ordered Sn0.375Ge0.625 [R3], Al on the Ge site (next to 4 Ge), 1/20 substitution / rev-vdW-DF2 / ΔE_sub 0.0 eV
half-Heusler BiDyPt / DFT-r2SCAN / cell volume per atom 25 Å3/atom
Hf4CN3 [I4/mmm], neutral C interstitial, 32-atom cell / DFT-r2SCAN / maximum atomic displacement in the host lattice 1.404 Å
BrCl7Li2MnNa4 [Pmm2], two dopants in close proximity / DFT-PBE / total magnetization of the cell 10 Bohr magnetons / maximum site-projected spin moment 4.374 Bohr magnetons / pair association energy (negative favors association) 0.017 eV
γ′-AlCu3 / DFT (LDA) (remark: doubtful: it includes the strain energy of another functional's geometry) / formation energy from the elements -0.2 eV/atom [lab value: AlCu3 (phase not stated): formation enthalpy = -16.8 kcal/mol (298 K)]
europium telluride (EuTe) [Fm-3m], (001) surface, 9.6 Å thin film / DFT-PBEsol / work function 3.0 eV [lab value: EuTe (Fm-3m): work function = 3.6 eV]
ordered InCl0.5I0.5 [C2/m] / DFT-PBEsol / electron effective mass 0.19 mₑ
Co2GaLiO4 (010) surface [C2/m], 4.2 Å thin film / r2SCAN+rVV10 / density of electronic states g(E) within roughly 0.2 eV on either side of the Fermi level 1.047 states/eV per atom
ordered Hf0.5Zr0.5N (010) surface [C2/m], 6.5 Å thin film / revPBE / density of electronic states g(E) within roughly 0.2 eV on either side of the Fermi level 0.453 states/eV per atom
NbSSe [R3m], P on the S site, 25% P substitution / DFT-r2SCAN / density of electronic states g(E) within roughly 0.4 eV on either side of the Fermi level 0.557 states/eV per atom
Ge5Si6Sn [P31m] / DFT-r2SCAN / hole eff. mass (directional harmonic avg.) 0.173 mₑ / modulus of rigidity (Hill average) 58.23 GPa / E_Hill 140.6 GPa / maximum zone-centre phonon frequency ω_max of the modelled cell 464.6 cm-1 / energy of mixing ΔE_mix (reference states: SiGe and SiSn, both in space group P-6m2) 12.07 meV/atom / ν (Hill average) 0.207
Ti3Sn [Cmcm], (001) surface, 7.0 Å film / DFT-PBEsol / surface formation energy 1.8 J m⁻²
GaAlSb2 [R3m] / PET-MAD-S 1.6 (machine-learned potential) / cell volume per atom 29 Å3/atom
Al3Co2FeNi2 [I4mm] / DFT-PBE / density of electronic states g(E) within roughly 0.4 eV on either side of the Fermi level 0.561 states/eV per atom / spin polarisation of the electronic states near the Fermi level -20.02 % / maximum site-projected spin moment 2.760 Bohr magnetons
η-AuSn4 [Ccce], (001) surface, 13.1 Å film / DFT-PBE / work function 4.2 eV
TiSiO4 [Cmmm], (100) surface, 15.6 Å film / DFT (LDA) / surface formation energy 1.1 J m⁻²